r²SCAN+SOC run on orthorhombic RhV (space group Cmmm) finished: near-Fermi-level density of states (DOS, window half-width ≈ 0.2 eV) = 0.589 states/eV per atom, avg. Fermi velocity v_F = 3.120 10⁵ m/s
DFT-HSE06 run on tetragonal ZnSc3 (space group I4/mmm) (remark: doubtful: it relaxed to a cell whose proportions differ from the given one's by over 8%) finished: near-Fermi-level density of states (DOS, window half-width ≈ 0.2 eV) = 0.812 states/eV per atom, avg. Fermi velocity v_F = 3.038 10⁵ m/s, elastic constant C11 = -9.76 GPa, elastic constant C12 = 156.3 GPa, elastic constant C13 = 35.17 GPa, elastic constant C33 = 117.0 GPa
DFT-PBEsol run on V2TaNbC4 (space group Pmm2) finished: near-Fermi-level density of states (DOS, window half-width ≈ 0.2 eV) = 0.460 states/eV per atom, G_VRH = 217.8 GPa, E_Hill = 532.9 GPa, ν_VRH = 0.224, longitudinal wave velocity of the polycrystalline aggregate = 8.313 km/s, transverse elastic wave velocity in the polycrystal = 4.961 km/s
optB86b-vdW run on trigonal IrBaSiO6 (space group P312), +2% uniaxial strain along [11-20] finished: near-Fermi-level density of states (DOS, window half-width ≈ 0.2 eV) = 0.644 states/eV per atom, spin polarisation near the Fermi level = 27.72 %, maximum spin magnetic moment on a single atom = 0.771 μ_B